Calculated properties

We ran HSE06 at r2SCAN's lattice on the (Li_Al + B_Al) complex in wurtzite aluminum nitride (defect charge -2, C1 point symmetry) and found that its length of the shortest B–N bond at the defect center is 1.548 Å.